First-principles data

At the DFT (PBEsol) level, random substitution of nickel by molybdenum in nickel monoaluminide (Pm-3m) (c = 11.8/100 per lattice site, or 24% relative to Ni sites only) shows a typical d<sub>NN</sub>(Mo–Mo) of 2.68 Å, a typical nearest-neighbor distance from Mo to Ni of 2.88 Å, a typical nearest-neighbor distance from Mo to Al of 2.57 Å, a typical d<sub>NN</sub>(Ni–Ni) of 2.80 Å, a typical nearest-neighbor distance from Ni to Al of 2.45 Å and a typical d<sub>NN</sub>(Al–Al) of 2.78 Å.